Computed values

clean tantalum (110) surface, ordered monolayer of the thiol C6HF5S (R-SH → RS* + ½ H2, R = pentafluorophenyl) / r2SCAN+rVV10 on rev-vdW-DF2 geometries (remark: not checked against measurements; a small difference, which magnifies errors; at one density or more, a packing with broken molecules is lower, so the layer may not last) / grafting energy per additional molecule between grafting densities of 3.72 and 4.35 nm⁻² (negative = favourable) -3.3 eV
the gas-phase protolysis AlH(CH3)2 + H2O2 → AlH(CH3)(OOH) + CH4 / ωB97X-D3(BJ) / Al–C interatomic distance for the bond that reacts in the first reactant 1.95 Å / BO_Mayer(Al–C) of the reacting bond in reactant 1 1.06 / net charge on the Al atom in reactant 1 by Hirshfeld partitioning 0.55 e / bond distance d(H–O) (reactant 2, reacting bond) 0.97 Å / Mayer bond order of the reacting H-O bond in the second reactant 0.98